Computed values

PET-MAD-S 1.6+D3(BJ) (machine-learned potential) predicts that Li₇TaO₆ (#146) (+2.4% [0001] uniaxial strain) has a volume of 9.1 Å³/atom.
r2SCAN+rVV10 predicts that BaSr₃Bi₂O (#71) (remark: doubtful: the cell and its end members may not have kept one structure) has an energy of mixing from Ba4Bi2O and Sr4Bi2O in the I4/mmm structure of 57.28 meV/atom.
GAM gives Hf4PdZn (Cmmm) a formation energy of -0.28 eV/atom.
GGA-PBEsol gives GdPd₂In (#225) (biaxially strained by -1% in the (001) plane) a net magnetic moment of 1.79 μB/atom.
GGA-PBEsol predicts that AgZn₂AlS₄ (#121) has a hole mass (harmonic mean over directions) of 0.532 m_e, a shear modulus (Hill average) of 28.06 GPa, a Young's modulus (Hill average) of 75.08 GPa, an elastic constant C11 of 100.4 GPa and an elastic constant C12 of 65.21 GPa.
GGA-PBEsol predicts that aluminum thiophosphate (AlPS₄) (#82) (biaxially strained by -2% in the (001) plane) has an energy relative to the unstrained cell of 1.143 meV/atom and a mean in-plane stress, positive in tension of -0.413 GPa.
HSE predicts that TaPd₂ (#71) has a density of states within about 0.2 eV of the Fermi level of 0.466 states/eV per atom and a mean Fermi velocity of 6.279 10⁵ m/s.
HISS gives SnPtS₂Se₂ (#164) ((0001) plane strained biaxially by +2%, remaining dimensions unchanged) a computed smallest direct gap of 1.845 eV.
DD-RSH-CAM predicts that InAl₂P₃ (#119) (at 4 GPa) has a computed smallest direct gap of 2.550 eV.
GGA-PBEsol predicts that Ti₄Pt₄PbSi₃ (#121) has a hole mass (harmonic mean over directions) of 0.716 m_e, a shear modulus (Hill average) of 67.33 GPa, a Young's modulus (Hill average) of 178.0 GPa, an elastic constant C11 of 229.7 GPa and an elastic constant C12 of 133.1 GPa.
r²SCAN gives ordered GaTe₀.₅S₂.₅ (#1) a static dielectric constant of 13.0.
LDA predicts that zinc-blende InP (F-43m) (-0.75% biaxial strain in the (110) plane) has an energy relative to the unstrained cell of 1.179 meV/atom and a mean in-plane stress, positive in tension of -1.014 GPa.
GGA-PBEsol predicts that BaZrAs₂O₈ (#147) has a lowest optical phonon at the zone centre (negative if imaginary) of 33.94 cm⁻¹, a mean electronic relative permittivity of 3.481, a long-wavelength refractive index (mean over directions) of 1.866 and a birefringence (extraordinary less ordinary index) of -0.013.
HISS gives SrPdSn₃ (#42) a density of states within about 0.4 eV of the Fermi level of 0.267 states/eV per atom.
GFN1-xTB (tight binding) predicts that GeGa₂O₄ (#40) has a volume of 15.6 Å³/atom.
BEEF-vdW predicts that ordered HfSe₀.₅S₀.₅ (#74) has a volume of 19.3 Å³/atom.